Calculated properties

adlayer of cod on Al/Cu-terminated θ-CuAl2(101), 1.88 nm² cell, cod: 1,5-cyclooctadiene / rev-vdW-DF2 (remark: not checked against measurements; lies above a mixture of thinner and denser layers in rev-vdW-DF2) / ΔE_ads per adsorbate (mean, 1.1 nm^-2, negative = exothermic): -0.64 eV / ΔE_ads per adsorbate (mean, 2.7 nm^-2, negative = exothermic): -0.63 eV
adsorbed NO on the (100) surface of rhodium, simulation cell of 1.16 nm² in the surface plane / RPBE//rev-vdW-DF2 / ΔE_ads per adsorbate (mean, 12.0 nm^-2, negative = exothermic): -1.74 eV / ΔE_ads per adsorbate (mean, 13.8 nm^-2, negative = exothermic): -1.58 eV